DFT results

We ran PET-OMat-S (machine-learned potential) on TiIr2Al [I4/mmm] and found that its elastic constant C44 is 104.4 GPa, its Poisson's ratio (Hill average) is 0.303, its longitudinal speed of sound in a polycrystal is 5.251 km/s, its transverse speed of sound in a polycrystal is 2.789 km/s and its elastic Debye temperature is 380.5 K.

When CaCd2Ga2N4 [Cm] is calculated with LMBJ, the hole mass (harmonic mean over directions) is 0.676 m_e.

We ran PET-OMAD-S (machine-learned potential) on Au2Ag2SnSb [R3m] and found that its bulk modulus is 82 GPa.

We ran LDA on AlB2 [P6/mmm] (+1.2% strain applied along the [11-20] axis) and found that its lowest optical phonon at the zone centre (negative if imaginary) is 288.2 cm⁻¹.

We ran HISS+SOC on Nb3CuAu2Zn6 [Cmmm] (ε = -3.6% along [010], all other strain components zero) (remark: doubtful) and found that its energy relative to the unstrained cell is 12.79 meV/atom.

We ran PBEsol on YRuGa [P-62m] and found that its elastic constant C33 is 151.9 GPa, its elastic constant C44 is 67.29 GPa, its Poisson's ratio (Hill average) is 0.340, its longitudinal speed of sound in a polycrystal is 4.833 km/s, its transverse speed of sound in a polycrystal is 2.378 km/s and its elastic Debye temperature is 303.5 K.

We ran HSE06 on MoCoRh5Ga [Pmmm] and found that its calculated band gap is 0.0 eV.

We ran PBEsol on ZnV2Ga4 [I4/mmm] and found that its energy of formation is -0.1 eV/atom.